gaseous Mo(NtBu)2Cl2⁻, doublet, anion of: bis(tert-butylimido)dichloromolybdenum / ωB97X-D3(BJ) / highest Hirshfeld spin population on one tert-butylimido ligand: 0.01 / integrated spin density on each Cl atom (Hirshfeld partitioning): 0.08